Within r2SCAN + spin-orbit coupling, holes in rhombohedral ScGa(BO3)2 (space group R-3) is found to have a S at carrier concentration 1e+18 cm⁻³ and T = 600 K of 832 μV/K, a S at carrier concentration 1e+19 cm⁻³ and T = 600 K of 634 μV/K, a S at carrier concentration 1e+20 cm⁻³ and T = 600 K of 436 μV/K and a S at carrier concentration 1e+21 cm⁻³ and T = 600 K of 243 μV/K.
Within r2SCAN + spin-orbit coupling, electrons in LaY3O6 (space group C2) is found to have a S at carrier concentration 1e+18 cm⁻³ and T = 600 K of -523 μV/K, a S at carrier concentration 1e+19 cm⁻³ and T = 600 K of -327 μV/K, a S at carrier concentration 1e+20 cm⁻³ and T = 600 K of -147 μV/K and a S at carrier concentration 1e+21 cm⁻³ and T = 600 K of -14 μV/K.
Within r2SCAN + spin-orbit coupling, holes in monoclinic barium bismuth tantalum oxide (Ba2BiTaO6) (space group C2/m) is found to have a S at carrier concentration 1e+18 cm⁻³ and T = 600 K of 595 μV/K, a S at carrier concentration 1e+19 cm⁻³ and T = 600 K of 398 μV/K, a S at carrier concentration 1e+20 cm⁻³ and T = 600 K of 213 μV/K and a S at carrier concentration 1e+21 cm⁻³ and T = 600 K of 83 μV/K.
Holes in alpha-neodymium metaborate was studied in HSE06 hybrid DFT, where its S at carrier concentration 1e+18 cm⁻³ and T = 600 K equals 747 μV/K, its S at carrier concentration 1e+19 cm⁻³ and T = 600 K equals 548 μV/K, its S at carrier concentration 1e+20 cm⁻³ and T = 600 K equals 352 μV/K and its S at carrier concentration 1e+21 cm⁻³ and T = 600 K equals 166 μV/K.
Electrons in monoclinic lanthanum gallium oxide (La4Ga2O9) (space group P21/c) was studied in HSE06 hybrid DFT, where its S at carrier concentration 1e+18 cm⁻³ and T = 600 K equals -500 μV/K, its S at carrier concentration 1e+19 cm⁻³ and T = 600 K equals -305 μV/K and its S at carrier concentration 1e+20 cm⁻³ and T = 600 K equals -132 μV/K.
Holes in BiSc3S6 (space group P21/m) was studied in r2SCAN + spin-orbit coupling, where its S at carrier concentration 1e+18 cm⁻³ and T = 600 K equals 618 μV/K, its S at carrier concentration 1e+19 cm⁻³ and T = 600 K equals 420 μV/K, its S at carrier concentration 1e+20 cm⁻³ and T = 600 K equals 229 μV/K and its S at carrier concentration 1e+21 cm⁻³ and T = 600 K equals 81 μV/K.
Electrons in orthorhombic gallium orthovanadate (space group Cmcm) was studied in r2SCAN + spin-orbit coupling, where its S at carrier concentration 1e+18 cm⁻³ and T = 600 K equals -872 μV/K, its S at carrier concentration 1e+19 cm⁻³ and T = 600 K equals -674 μV/K, its S at carrier concentration 1e+20 cm⁻³ and T = 600 K equals -476 μV/K and its S at carrier concentration 1e+21 cm⁻³ and T = 600 K equals -278 μV/K.
Within r2SCAN + spin-orbit coupling, electrons in triclinic C12H12CdCl2N2O2 (space group P-1) is found to have a S at carrier concentration 1e+18 cm⁻³ and T = 600 K of -682 μV/K, a S at carrier concentration 1e+19 cm⁻³ and T = 600 K of -484 μV/K, a S at carrier concentration 1e+20 cm⁻³ and T = 600 K of -286 μV/K and a S at carrier concentration 1e+21 cm⁻³ and T = 600 K of -92 μV/K.
Within r2SCAN + spin-orbit coupling, electrons in MoP2O8 (space group P21212) (remark: The electrons are so heavy that they may hop rather than move in bands, which the calculation assumes) is found to have a S at carrier concentration 1e+18 cm⁻³ and T = 600 K of -798 μV/K, a S at carrier concentration 1e+19 cm⁻³ and T = 600 K of -600 μV/K, a S at carrier concentration 1e+20 cm⁻³ and T = 600 K of -401 μV/K and a S at carrier concentration 1e+21 cm⁻³ and T = 600 K of -200 μV/K.
Holes in monoclinic calcium yttrium bismuth selenide (CaYBiSe4) (space group P2/m) was studied in r2SCAN + spin-orbit coupling, where its S at carrier concentration 1e+18 cm⁻³ and T = 600 K equals 662 μV/K, its S at carrier concentration 1e+19 cm⁻³ and T = 600 K equals 466 μV/K, its S at carrier concentration 1e+20 cm⁻³ and T = 600 K equals 285 μV/K and its S at carrier concentration 1e+21 cm⁻³ and T = 600 K equals 126 μV/K.
Electrons in orthorhombic copper germanium selenide was studied in r2SCAN + spin-orbit coupling (remark: The undoped crystal's own electrons and holes change the coefficient by 10 μV/K or more up to 10²⁰ per cm³ at 300 K, up to 10²⁰ at 600 K and up to 10²¹ at 900 K, and the second set's often at heavier doping and lower temperature too. Those values, of which some even have their sign reversed, hang on the overlap, and on giving electrons and holes the same relaxation time. r2SCAN can close a real gap), where its S at carrier concentration 1e+18 cm⁻³ and T = 600 K equals -8 μV/K, its S at carrier concentration 1e+19 cm⁻³ and T = 600 K equals -9 μV/K, its S at carrier concentration 1e+20 cm⁻³ and T = 600 K equals -17 μV/K and its S at carrier concentration 1e+21 cm⁻³ and T = 600 K equals -45 μV/K.
Within r2SCAN + spin-orbit coupling, holes in cubic Ca4P2Se (space group Fd-3m) is found to have a S at carrier concentration 1e+18 cm⁻³ and T = 600 K of 855 μV/K, a S at carrier concentration 1e+19 cm⁻³ and T = 600 K of 657 μV/K, a S at carrier concentration 1e+20 cm⁻³ and T = 600 K of 458 μV/K and a S at carrier concentration 1e+21 cm⁻³ and T = 600 K of 257 μV/K.